| Formula | System | Functional | Remark | Newly formed O–H bond distance in the product state [Å] |
|---|---|---|---|---|
| hydroxylated α-cristobalite SiO<sub>2</sub>(101) (4.9 OH/nm², single silanols) | etch step (*O)HfF3 + HCl(g) → *OH + HfClF3(g) (HCl breaking the last Hf-O back bond; once the site has reacted with 2 HF; Hf in place of the reacting Si atom; the site also has a dative bond to *OH), 1.63 nm² cell | r2SCAN+rVV10 | the reference surface relaxed to a lower form | 0.97 |